Simulation summary

r²SCAN-D4/SMD//B3LYP-D4 predicts that the aqueous cleavage of the Al-N bond of Al(OH)2(H2O)-NHAl(OH)2(H2O) (a cluster model of AlN) by H3PO4 (3 further explicit waters, etchant at 1 mol/L, a path on which the metal first binds the new group) (remark: this method missed its lab check; the change with temperature is unreliable; the metal has fewer neighbors than in many solids, so may react far more easily than its film; the metal may hold too few waters; ωB97M-V's barriers on metals are below measured ones; forms with a further bridge, which can be much lower, were left out) has a log10 of the Eyring rate per bond in s⁻¹ (80 °C, 1 mol/L of etchant) of 5.5 and a log10 of the Eyring rate per bond in s⁻¹ (160 °C, 1 mol/L of etchant) of 7.1.

PBE0-D3(BJ)/SMD//B3LYP-D4 predicts that the aqueous cleavage of the Ge-H bond of GeH2(GeH3)-H (a cluster model of germanium) by water (3 further explicit waters, in pure water, direct path with no adduct) (remark: this method missed its lab check; the change with temperature is unreliable; ωB97M-V's barriers for Ge and SiGe are far above those from measured etch rates) has a log10 of the Eyring rate per bond in s⁻¹ (80 °C, in pure water) of -14.8 and a log10 of the Eyring rate per bond in s⁻¹ (160 °C, in pure water) of -11.2.

r²SCAN-D4/SMD//B3LYP-D4 gives the Si–F bond-breaking reaction in the aqueous acid hydrolysis of Si(OH)2F-F by H3O⁺ (3 additional explicit water molecules, 1 M etchant, associative mechanism) (remark: this method missed its lab check; the change with temperature is unreliable; probably too high, as the hydronium must stay beside the bond) a log10 of the Eyring rate per bond in s⁻¹ (80 °C, 1 mol/L of etchant) of -0.9 and a log10 of the Eyring rate per bond in s⁻¹ (160 °C, 1 mol/L of etchant) of -0.5.

PBE0-D3(BJ)/SMD//B3LYP-D4 gives aqueous Si–N hydrolysis of the Si(NH2)2F-NH2 cluster model of SiN_x with water as the attacking species (microsolvated by 3 additional waters, in pure water, associative channel) (remark: this method missed its lab check; the change with temperature is unreliable; ωB97M-V's Si-N barriers are far below those from measured etch rates) a log10 of the Eyring rate per bond in s⁻¹ (80 °C, in pure water) of 3.4 and a log10 of the Eyring rate per bond in s⁻¹ (160 °C, in pure water) of 3.2.

LC-ωPBE-D3(BJ)/SMD//B3LYP-D4 predicts that the aqueous cleavage of the Si-O bond of SiF3-OAs(OH)2 (a cluster model of arsenic-doped oxide) by F⁻ (3 further explicit waters, etchant at 1 mol/L, associative path) (remark: this method missed its lab check; the change with temperature is unreliable) has a log10 of the Eyring rate per bond in s⁻¹ (80 °C, 1 mol/L of etchant) of 7.1.

r²SCAN-D4/SMD//B3LYP-D4 gives the aqueous cleavage of the Si-N bond of Si(OH)3-NHSi(CH3)3 (a cluster model of SiCN) by acid hydrolysis with H3O⁺ (3 further explicit waters, etchant at 1 mol/L, associative path) (remark: this method missed its lab check; the change with temperature is unreliable; ωB97M-V's Si-N barriers are far below those from measured etch rates) a log10 of the Eyring rate per bond in s⁻¹ (80 °C, 1 mol/L of etchant) of 6.6 and a log10 of the Eyring rate per bond in s⁻¹ (160 °C, 1 mol/L of etchant) of 5.7.

PBE0-D3(BJ)/SMD//B3LYP-D4 predicts that the reaction Si(SiH3)(OH)2-SiH3 + OH⁻ (Si-Si cleavage, aqueous, Si cluster model) (3 additional explicit water molecules, 1 M etchant, associative mechanism) (remark: this method missed its lab check; the change with temperature is unreliable) has a log10 of the Eyring rate per bond in s⁻¹ (80 °C, 1 mol/L of etchant) of 4.8.

r²SCAN-D4/SMD//B3LYP-D4 predicts that Si–O bond cleavage in Si(OH)3-OB(OH)2 (a borosilicate glass cluster model) by HF2⁻ in aqueous solution (3 additional explicit water molecules, 1 M etchant, associative mechanism) (remark: this method missed its lab check; the change with temperature is unreliable) has a log10 of the Eyring rate per bond in s⁻¹ (80 °C, 1 mol/L of etchant) of 7.2.

LC-ωPBE-D3(BJ)/SMD//B3LYP-D4 gives the wet-etch reaction in which aqueous H3O⁺ hydrolyzes the P-O bond of PO(OH)2-OPO(OH)2 (a molecular model of phosphosilicate glass) (3 additional explicit water molecules, 1 M etchant, associative mechanism) (remark: this method missed its lab check; the change with temperature is unreliable; probably too high, as the hydronium must stay beside the bond) a log10 of the Eyring rate per bond in s⁻¹ (80 °C, 1 mol/L of etchant) of 0.3 and a log10 of the Eyring rate per bond in s⁻¹ (160 °C, 1 mol/L of etchant) of 0.7.

ωB97M-V/C-PCM//B3LYP-D4 predicts that the aqueous oxidation of the Si-Si bond of Si(SiH3)2(OH)-SiH3 (a cluster model of silicon) by H2SO5 (3 further explicit waters, etchant at 1 mol/L, its parts already together, multistep oxidation) (remark: this method missed its lab check; the change with temperature is unreliable) has a log10 of the Eyring rate per bond in s⁻¹ (80 °C, 1 mol/L of preassociated etchant) of -3.4 and a log10 of the Eyring rate per bond in s⁻¹ (130 °C, 1 mol/L of preassociated etchant) of -2.5.

PBE0-D3(BJ)/SMD//B3LYP-D4 predicts that F⁻-mediated splitting of Ge(OH)F2-OGe(OH)3 (GeO2 model cluster) at its Ge–O bond under aqueous conditions (3 additional explicit water molecules, 1 M etchant, associative mechanism) (remark: this method missed its lab check; the change with temperature is unreliable) has a log10 of the Eyring rate per bond in s⁻¹ (80 °C, 1 mol/L of etchant) of 8.9.

ωB97M-V/C-PCM//B3LYP-D4 gives the aqueous cleavage of the Ge-Si bond of GeH(SiH3)F-SiH3 (a cluster model of SiGe) by water (3 further explicit waters, in pure water, associative path) (remark: this method missed its lab check; the change with temperature is unreliable; ωB97M-V's barriers for Ge and SiGe are far above those from measured etch rates) a log10 of the Eyring rate per bond in s⁻¹ (80 °C, in pure water) of -14.7 and a log10 of the Eyring rate per bond in s⁻¹ (160 °C, in pure water) of -11.0.

LC-ωPBE-D3(BJ)/SMD//B3LYP-D4 gives F⁻-mediated splitting of GeH(OH)2-SiH3 (SiGe model cluster) at its Ge–Si bond under aqueous conditions (3 additional explicit water molecules, 1 M etchant, associative mechanism) (remark: this method missed its lab check; the change with temperature is unreliable; ωB97M-V's barriers for Ge and SiGe are far above those from measured etch rates) a log10 of the Eyring rate per bond in s⁻¹ (80 °C, 1 mol/L of etchant) of -10.9.

PBE0-D3(BJ)/SMD//B3LYP-D4 gives F⁻-mediated splitting of GeCl3-OGeH3 (GeO2 model cluster) at its Ge–O bond under aqueous conditions (3 additional explicit water molecules, 1 M etchant, associative mechanism) (remark: this method missed its lab check; the change with temperature is unreliable; rough, as its top isn't a saddle) a log10 of the Eyring rate per bond in s⁻¹ (80 °C, 1 mol/L of etchant) of 4.4.

ωB97M-V/C-PCM//B3LYP-D4 gives the aqueous cleavage of the Si-O bond of SiH3-OSiH3 (a cluster model of hydrogen silsesquioxane) by water (helped by H3PO4) (reactants plus 3 explicit H2O, etchant conc. 1 M, direct non-adduct route) (remark: this method missed its lab check; the change with temperature is unreliable) a log10 of the Eyring rate per bond in s⁻¹ (80 °C, 1 mol/L of etchant) of -1.2 and a log10 of the Eyring rate per bond in s⁻¹ (160 °C, 1 mol/L of etchant) of -0.3.

PBE0-D3(BJ)/SMD//B3LYP-D4 predicts that OH⁻-mediated V–O bond scission in the V2O5 model cluster VO(OH)2-OVO(OH)2 in water (extra explicit H2O: 3, etchant: 1 mol/L, reaction type: hydrolysis) (remark: this method missed its lab check; the change with temperature is unreliable; the metal has fewer neighbors than in many solids, so may react far more easily than its film; the metal may hold too few waters; ωB97M-V's barriers on metals are below measured ones; forms with a further bridge, which can be much lower, were left out) has a log10 of the Eyring rate per bond in s⁻¹ (80 °C, 1 mol/L of etchant) of 5.7.

PBE0-D3(BJ)/SMD//B3LYP-D4 gives the aqueous cleavage of the Si-H bond of Si(SiH3)(NH2)(OH)-H (a cluster model of silicon with nitrogen) by HF (3 further explicit waters, etchant at 1 mol/L, associative path) (remark: this method missed its lab check; the change with temperature is unreliable; probably overstates the barrier, as another protonated group would leave first) a log10 of the Eyring rate per bond in s⁻¹ (80 °C, 1 mol/L of etchant) of -0.7.

r²SCAN-D4/SMD//B3LYP-D4 predicts that the aqueous cleavage of the Sn-O bond of Sn(CH3)(OH)2-OSn(OH)2CH3 (a cluster model of a tin-oxo resist) by oxalic acid (plus 3 explicit H2O, etchant conc. 1 M, route beginning with attachment of the incoming group to the metal) (remark: this method missed its lab check; the change with temperature is unreliable; the metal has fewer neighbors than in many solids, so may react far more easily than its film; the metal may hold too few waters; ωB97M-V's barriers on metals are below measured ones; forms with a further bridge, which can be much lower, were left out) has a log10 of the Eyring rate per bond in s⁻¹ (80 °C, 1 mol/L of etchant) of 8.1.

PBE0-D3(BJ)/SMD//B3LYP-D4 gives In-N bond breaking by HF(aq) in InN modeled as an In(OH)2(H2O)-NHIn(OH)2(H2O) cluster (plus 3 explicit H2O, etchant conc. 1 M, route beginning with attachment of the incoming group to the metal) (remark: this method missed its lab check; the change with temperature is unreliable; the metal has fewer neighbors than in many solids, so may react far more easily than its film; the metal may hold too few waters; ωB97M-V's barriers on metals are below measured ones; forms with a further bridge, which can be much lower, were left out) a log10 of the Eyring rate per bond in s⁻¹ (80 °C, 1 mol/L of etchant) of 1.9.

PBE0-D3(BJ)/SMD//B3LYP-D4 gives HF2⁻-mediated Si–O bond scission in the SiO2 model cluster Si(OH)2F-OSiH3 in water (3 additional explicit water molecules, 1 M etchant, associative mechanism) (remark: this method missed its lab check; the change with temperature is unreliable) a log10 of the Eyring rate per bond in s⁻¹ (80 °C, 1 mol/L of etchant) of 4.8.

PBE0-D3(BJ)/SMD//B3LYP-D4 gives the aqueous cleavage of the Sn-O bond of Sn(OH)3-OSn(OH)2CH3 (a cluster model of a tin-oxo resist) by H3PO4 (3 further explicit waters, etchant at 1 mol/L, a path on which the metal first binds the new group) (remark: this method missed its lab check; the change with temperature is unreliable; rough, as its top isn't a saddle; the metal has fewer neighbors than in many solids, so may react far more easily than its film; the metal may hold too few waters; ωB97M-V's barriers on metals are below measured ones; forms with a further bridge, which can be much lower, were left out) a log10 of the Eyring rate per bond in s⁻¹ (80 °C, 1 mol/L of etchant) of 6.1 and a log10 of the Eyring rate per bond in s⁻¹ (160 °C, 1 mol/L of etchant) of 7.3.

ωB97M-V/C-PCM//B3LYP-D4 gives the splitting of Zr(OH)3-OZr(OH)3 (ZrO2 model cluster) at the Zr–O bond by H2O2 (its O–O bond remaining unbroken) under aqueous conditions (plus 3 explicit H2O, etchant conc. 1 M, route beginning with attachment of the incoming group to the metal) (remark: this method missed its lab check; the change with temperature is unreliable; the metal has fewer neighbors than in many solids, so may react far more easily than its film; the metal may hold too few waters; ωB97M-V's barriers on metals are below measured ones; forms with a further bridge, which can be much lower, were left out) a log10 of the Eyring rate per bond in s⁻¹ (80 °C, 1 mol/L of etchant) of 1.2.

LC-ωPBE-D3(BJ)/SMD//B3LYP-D4 gives the aqueous cleavage of the Si-Si bond of Si(GeH3)2(OH)-SiH3 (a cluster model of SiGe) by F⁻ (3 further explicit waters, etchant at 1 mol/L, associative path) (remark: this method missed its lab check; the change with temperature is unreliable) a log10 of the Eyring rate per bond in s⁻¹ (80 °C, 1 mol/L of etchant) of -2.3.

r²SCAN-D4/SMD//B3LYP-D4 gives the hydrolysis of the Ge–H bond in the germanium cluster model GeH(GeH3)2–H in aqueous solution (direct reaction in pure water with 4 more waters included explicitly, no intermediate adduct) (remark: this method missed its lab check; the change with temperature is unreliable; ωB97M-V's barriers for Ge and SiGe are far above those from measured etch rates) a log10 of the Eyring rate per bond in s⁻¹ (80 °C, in pure water) of -13.4 and a log10 of the Eyring rate per bond in s⁻¹ (160 °C, in pure water) of -10.4.